First-principles data

Within PBEsol on HSE06 geometries, the C_B-Mg_B associate in h-boron nitride in No. 194 (at the measured lattice, charge +1, spin 1/2, about C1 symmetry, nucleus: B with 3 N at 1.43 to 1.46 Å, 1.43 Å from the atom with the most spin) is found to have an isotropic component of the boron-11 hyperfine interaction of -4.24 MHz, an axial part b of the boron-11 hyperfine tensor (where A∥ = a + 2b) of 4.35 MHz, a nuclear quadrupole coupling constant of ¹¹B of 3.35 MHz and a spin-up minus spin-down electron count in the atom's Voronoi cell of 0.012 electrons.